## Sn6GaIn8 (R-3), 119Sn Mössbauer parameters
r²SCAN results
isomer shift (IS) at the Sn site relative to CaSnO3 or SnO2: 2.74 mm/s
quadrupole splitting ΔE_Q of Sn: -0.22 mm/s
main component V_zz of the EFG tensor at Sn: 2.55 ×10²¹ V/m²
EFG asymmetry parameter η at the Sn site: 0.60

## Ti3Sn (Cmcm), 119Sn Mössbauer spectrum
r²SCAN results
isomer shift (IS) at the Sn site relative to CaSnO3 or SnO2: 1.50 mm/s
quadrupole splitting ΔE_Q of Sn: -0.22 mm/s
main component V_zz of the EFG tensor at Sn: 2.34 ×10²¹ V/m²
EFG asymmetry parameter η at the Sn site: 0.97

## Li6Sn2O7 (P-1), 119Sn Mössbauer spectrum
r²SCAN results
isomer shift (IS) at the Sn site relative to CaSnO3 or SnO2: 0.17 mm/s
quadrupole splitting ΔE_Q of Sn: -0.60 mm/s
main component V_zz of the EFG tensor at Sn: 6.42 ×10²¹ V/m²
EFG asymmetry parameter η at the Sn site: 0.91

## Sn3La5Ba (P6_3/mcm), 119Sn Mössbauer parameters
r²SCAN results
isomer shift (IS) at the Sn site relative to CaSnO3 or SnO2: 1.85 mm/s
quadrupole splitting ΔE_Q of Sn: 0.33 mm/s
main component V_zz of the EFG tensor at Sn: -3.57 ×10²¹ V/m²
EFG asymmetry parameter η at the Sn site: 0.91

## SnRhMg3 (Cmcm), 119Sn Mössbauer parameters
r²SCAN results
isomer shift (IS) at the Sn site relative to CaSnO3 or SnO2: 1.82 mm/s
quadrupole splitting ΔE_Q of Sn: 1.60 mm/s
main component V_zz of the EFG tensor at Sn: -18.9 ×10²¹ V/m²
EFG asymmetry parameter η at the Sn site: 0.33

## YSn2Ge (P4/mmm), 119Sn Mössbauer spectrum
r²SCAN results
isomer shift (IS) at the Sn site relative to CaSnO3 or SnO2: 2.42 mm/s
quadrupole splitting ΔE_Q of Sn: -1.19 mm/s
main component V_zz of the EFG tensor at Sn: 14.3 ×10²¹ V/m²
EFG asymmetry parameter η at the Sn site: 0.04

## SnAu2Ca2 (C2/c), 119Sn Mössbauer parameters
r²SCAN results
isomer shift (IS) at the Sn site relative to CaSnO3 or SnO2: 1.81 mm/s
quadrupole splitting ΔE_Q of Sn: -0.36 mm/s
main component V_zz of the EFG tensor at Sn: 4.34 ×10²¹ V/m²
EFG asymmetry parameter η at the Sn site: 0.03

## CrPd9Sn2 (P4/mmm), 119Sn Mössbauer spectrum
r²SCAN results
isomer shift (IS) at the Sn site relative to CaSnO3 or SnO2: 1.66 mm/s
quadrupole splitting ΔE_Q of Sn: 0.03 mm/s

## BiSnTi (Fddd), 119Sn Mössbauer parameters
r²SCAN results
isomer shift (IS) at the Sn site relative to CaSnO3 or SnO2: 2.28 mm/s
quadrupole splitting ΔE_Q of Sn: 2.47 mm/s
main component V_zz of the EFG tensor at Sn: -28.9 ×10²¹ V/m²
EFG asymmetry parameter η at the Sn site: 0.42

## SnLa6Se3S2 (C2/m), 119Sn Mössbauer parameters
r2SCAN+rVV10 results
isomer shift (IS) at the Sn site relative to CaSnO3 or SnO2: 2.04 mm/s
quadrupole splitting ΔE_Q of Sn: 0.10 mm/s
main component V_zz of the EFG tensor at Sn: -1.18 ×10²¹ V/m²
EFG asymmetry parameter η at the Sn site: 0.42

## SnGaRh2 (P4/mmm), 119Sn Mössbauer parameters
r²SCAN results
isomer shift (IS) at the Sn site relative to CaSnO3 or SnO2: 1.58 mm/s
quadrupole splitting ΔE_Q of Sn: 0.91 mm/s
main component V_zz of the EFG tensor at Sn: -11.0 ×10²¹ V/m²
EFG asymmetry parameter η at the Sn site: 0.00

## Sn2CaRb3Br9 (P-3m1), 119Sn Mössbauer parameters
r2SCAN+rVV10 results
isomer shift (IS) at the Sn site relative to CaSnO3 or SnO2: 4.16 mm/s
quadrupole splitting ΔE_Q of Sn: 0.00 mm/s
main component V_zz of the EFG tensor at Sn: -0.049 ×10²¹ V/m²
EFG asymmetry parameter η at the Sn site: 0.00